According to MACE-MPA-0 (machine-learned potential), a Si-on-P substitution in CsNaCuP (P2$_1$/m, No. 11) (1 of 8 replaced) has an energy of substitution of 1.73 eV.

At the r²SCAN level, Fr$_2$NiCl$_6$(110) (Fm$\bar{3}$m, No. 225) (10.9 Å slab) shows an ionization potential (IP) of 6.90 eV.

According to r²SCAN, a neutral Li vacancy (6-fold site) in NaLi4NBr2 (R-3m) (32-atom cell, from the pure elements) has an E$_f$ of 1.37 eV.

According to SOGGA11, D022 vanadium trialuminide (I4/mmm, No. 139) has a near-Fermi-level density of states (DOS, window half-width ≈ 0.4 eV) of 0.319 states/eV per atom.

At the r²SCAN level, Mn$_3$Fe$_9$CoNi$_2$ (Cm, No. 8) (remark: doubtful) shows a volume per atom of 12.2 Å3/atom.

According to GGA-PBEsol, a (110)-oriented slab of HgTl (≈11 Å thick, Hg → Li substitution at the outermost Hg sites) has a calculated E$_g$ of 0.00 eV.

At the GGA-PBEsol level, a neutral Ti antisite on the Mo site in Ti$_3$MoSi$_4$ (Pm, No. 6) (supercell size: 32 atoms) shows a near-Fermi-level density of states (DOS, window half-width ≈ 0.4 eV) of 0.539 states/eV per atom.

At the HSE12s level, a Hf-on-Zr substitution (7-fold site) in Zr$_3$CoSi$_3$ (C2/m, No. 12) (1 of 18 replaced) shows a near-Fermi-level density of states (DOS, window half-width ≈ 0.4 eV) of 0.375 states/eV per atom.

At the GGA-PBEsol level, a Ge-on-Al substitution in PtZn$_2$Al (P6$_3$/mmc, No. 194) (1 of 8 replaced) shows a near-Fermi-level density of states (DOS, window half-width ≈ 0.4 eV) of 0.207 states/eV per atom.

According to vdW-DF-C09, an Al-on-Zn substitution (site 3 of 3) in ordered Hg$_{0.4}$Zn$_{0.6}$S (Cm, No. 8) (1 of 9 replaced) (remark: doubtful: it includes the strain energy of another functional's geometry) has an energy of substitution of -0.05 eV.

At the MACE-MPA-0+D3(BJ) (machine-learned potential) level, CdGa$_4$Sb$_4$S (R3m, No. 160) shows a lowest q = 0 optical phonon frequency ν$_{opt}$ (minus sign if imaginary) of 28.44 cm⁻¹.

At the r²SCAN level, MgAuIn(110) (F$\bar{4}$3m, No. 216) (11.4 Å slab) shows a calculated E$_g$ of 0.00 eV.

According to rVV10, HfSnTe₄ (No. 156) has a near-Fermi-level density of states (DOS, window half-width ≈ 0.4 eV) of 0.377 states/eV per atom.

At the rev-vdW-DF2 level, Pb$_6$SnPTe$_6$ (P1, No. 1) (dopants close together) (remark: doubtful: it includes the strain energy of another functional's geometry) shows a defect–defect interaction energy (negative if attractive) of 0.297 eV.

At the LDA level, a neutral missing Se atom in Al$_2$S$_2$Se (I4$_1$md, No. 109) (40-atom supercell, elemental reference states) (remark: doubtful: it includes the strain energy of another functional's geometry) shows an E$_f$ of 2.94 eV.

According to HSE06+D3(BJ), a neutral missing Ba atom in BaP$_2$O$_4$H$_4$ (Ccce, No. 68) (supercell size: 44 atoms) has a calculated widest gap in the density of states around E$_F$ of 6.056 eV and a calculated energy gap between occupied and unoccupied states of 0.030 eV.

At the GGA-PBEsol level, ordered Cd$_{0.6}$Hg$_{0.4}$Se$_{0.4}$Te$_{0.6}$ (Cm, No. 8) shows a shear modulus (VRH average) of 14.14 GPa, a Hill Young's modulus E$_H$ of 38.38 GPa, a Poisson's ratio (Hill) of 0.357, a polycrystalline longitudinal elastic wave velocity v$_l$ of 3.091 km/s, a polycrystalline transverse sound velocity of 1.456 km/s and a Debye temperature Θ$_D$ from the average sound velocity of 153.9 K.

According to r2SCAN+SOC, the (001) surface of Zr5Te4 (I4/m) (5.7 Å film) (remark: doubtful: it includes the strain energy of another functional's geometry) has a surface formation energy of 1.08 J/m^2.

At the r²SCAN level, a Ni-on-Li substitution (site 1 of 3) in beta-lithium orthotantalate (1 of 12 replaced) shows a total spin moment per cell of 1 μB and a largest on-site spin moment of 1.005 μB.

According to rev-vdW-DF2, Pd$_3$Au$_3$Cu$_2$(100) (Immm, No. 71) (7.8 Å slab) has a near-Fermi-level density of states (DOS, window half-width ≈ 0.2 eV) of 0.514 states/eV per atom.

According to GGA-PBEsol, MgNiO$_3$ (R$\bar{3}$, No. 148) has a volume per atom of 9.3 Å3/atom.

According to GGA-PBEsol, Zn$_5$CdSnO$_8$ (Immm, No. 71) has an E$_{form}$ of -1.36 eV per atom.

At the HSE06 level, Mg$_3$HfNi$_4$(110) (P4/mmm, No. 123) (10.9 Å slab) shows a near-Fermi-level density of states (DOS, window half-width ≈ 0.2 eV) of 0.438 states/eV per atom.

According to BEEF-vdW, Ca$_3$PbH$_2$ (Cmcm, No. 63) has a calculated minimum direct energy gap of 0.151 eV.

At the GGA-PBEsol level, BaTiNiAs$_2$(100) (I$\bar{4}$m2, No. 119) (10.0 Å slab) (remark: doubtful) shows a surface formation energy of 1.30 J/m^2.

According to r²SCAN, the (10-10) surface of WCo5 (P-62m) (3.8 Å film) has a magnetic moment of 1.53 μB per atom.

According to HSE06, a Ni-on-Pd substitution (site 3 of 4) in keithconnite (Pd$_{20}$Te$_7$) (1 of 20 replaced) has an energy of substitution of 0.84 eV.

At the r²SCAN level, a Bi-on-Sn substitution in PbCdSn$_2$Te$_4$ (P$\bar{1}$, No. 2) (1 of 8 replaced) (remark: doubtful: the cells may differ in a second way, such as a distortion that only some of them made, so their differences needn't come from the stated change) shows an a-axis lattice constant of 4.471 Å, a length of lattice vector b of 7.812 Å, a lattice constant c of 7.884 Å, a mean distance between the dopant and its 6 nearest neighbours of 3.187 Å and a relative change in volume per atom of 1.517 %.

At the r²SCAN level, a S-on-N substitution (site 1 of 2) in In$_4$N$_2$PAs (P1, No. 1) (1 of 8 replaced) shows an energy of substitution of -2.36 eV.

According to r²SCAN, Hf$_3$IrAl$_3$Si$_2$(10$\bar{1}$0) (P$\bar{6}$2m, No. 189) (11.3 Å slab) has a calculated E$_g$ of 0.00 eV.

According to r²SCAN, a neutral missing Ru atom in V$_3$RuRh$_4$ (Amm2, No. 38) (32-atom supercell, elemental reference states) (remark: doubtful: the cells may be in different spin or electronic states, so their differences needn't come from the stated change) has an E$_f$ of 1.74 eV.

According to GGA-PBEsol, a neutral In vacancy (site 1 of 4) in In4Al2N5As (Cm) (36-atom cell, from the pure elements) has an E$_f$ of 3.11 eV.